compound; space group; system; functional; remark; result
orthorhombic Al2Cu3Y; Cmcm; neutral copper-on-aluminum antisite defect, 24-atom cell, chemical potentials of the pure elements; PET-OMat-S (machine-learned potential); -; formation energy 0.60 eV
monoclinic Al6NiCo5; P2/m; (100) slab, 12.0 Å thin film; r2SCAN+rVV10; -; work function 4.97 eV
MnCo2Ge; Fm-3m; Cr substituting for Ge, 1 in 8; r²SCAN; -; "density of states within about 0.4 eV of the Fermi level 0.404 states/eV per atom; spin polarisation near the Fermi level 72.78 %; net spin moment of the cell 42.01 μB; largest spin moment on one atom 3.270 μB"
tetragonal RhTaZr2; P4/mmm; tungsten-for-tantalum substitution, substituted fraction x = 1/8; PET-MAD-S 1.6 (machine-learned potential); -; substitution energy 0.03 eV
Sr9In3O2; P-3m1; Ca substituting for Sr (12-fold site), 1 in 18; rev-vdW-DF2; -; density of states within about 0.4 eV of the Fermi level 0.774 states/eV per atom
orthorhombic AlGaIn4Sb6; Pmm2; lead-for-indium substitution (site 2 of 4), substituted fraction x = 1/8; DFT-LDA; -; density of states within about 0.4 eV of the Fermi level 0.455 states/eV per atom
monoclinic Sc4S5Se; C2/m; -; r²SCAN; -; volume 22.2 Å³ per atom
orthorhombic Zn2Hg2MgTe5; Imm2; (100) slab, 8.9 Å thin film; HISS; -; electron affinity 3.80 eV
trigonal Al3AuCa3Ge2; P31m; lead-for-aluminum substitution, substituted fraction x = 1/9; mBEEF; -; density of states within about 0.4 eV of the Fermi level 0.217 states/eV per atom
Na2TiF6; P-31m; neutral F vacancy, 27-atom cell; DD-r2SCANH; -; "calculated widest gap near the Fermi level 4.980 eV; calculated gap between filled and empty levels 4.787 eV; net spin moment of the cell 1 μB; largest spin moment on one atom 0.752 μB"
tetragonal Al2Ta3; P4/mbm; (100) slab, 6.9 Å thin film; HISS+SOC; -; density of states within about 0.2 eV of the Fermi level 0.540 states/eV per atom
Pd2Au2AgCu2; C2/m; (001) surface, 17.7 Å film; EAM (force field); -; surface energy 1.58 J/m²
Ga2Al3P4As; Imm2; -; r2SCAN0; -; "calculated widest gap near the Fermi level 2.956 eV; calculated gap between filled and empty levels 2.956 eV"
tetragonal SnCuO2; P4mm; -; rev-vdW-DF2; -; calculated band gap 0.00 eV
trigonal AlGa2N2As; P3m1; silicon-for-aluminum substitution (3-fold site), substituted fraction x = 1/6; HSE; -; substitution energy 3.16 eV
BaZnP2O7; P-1; Ga substituting for Zn, 1 in 4; WC; doubtful: it includes the strain energy of another functional's geometry; substitution energy 1.50 eV